First-principles data

AlGa5Ba5 [P-6m2] by PET-OMAD-S (machine-learned potential) => minimum optical phonon frequency ω_min at the Γ point (imaginary modes negative) 46.67 1/cm
Nb2V2TaSi10 [I4/mmm], under an applied pressure of 2.5 GPa by DFT (LDA) => DOS near EF (about ±0.4 eV) 0.380 states/eV per atom
CClN [Pmmn], under an applied pressure of 4.5 GPa by HSE06+D3 => calculated smallest direct gap 7.130 eV, hole conductivity effective mass (directional harmonic mean) 1.979 mₑ
octafluoronaphthalene (C10F8) by vdW-DF3-opt2 => ΔHf -0.76 eV atom⁻¹
C6H11NO5 [P1] by DFT (LDA) => calculated smallest direct gap 4.711 eV
FeTe3 [P21/m] by PET-OMat-S (machine-learned potential) (remark: doubtful: it includes the strain energy of another functional's geometry) => ΔHf 0.04 eV atom⁻¹
TlPbCl3 [Pnma] by DFT-r2SCAN => volumetric mass density 5.803 g/cc, average nearest-neighbor distance ⟨dNN⟩ 2.952 Å, unit-cell parameter a 7.894 Å, length of lattice vector b 4.487 Å, c 16.74 Å, average distance from the Cl site to its first coordination shell 3.283 Å
Sn3Cl2Br4 [P-3m1] by DFT-HSE06 => calculated band gap 2.87 eV